Simulation summary

At the r2SCAN level, the (100) face of Mn2AlAs (#4) (14.1 Å film) (remark: doubtful) shows a vacuum work function of 4.3 eV.
At the vdW-DF level, TiNbO4 (#65) shows a DOS within ~0.2 eV of EF of 0.576 states/eV per atom.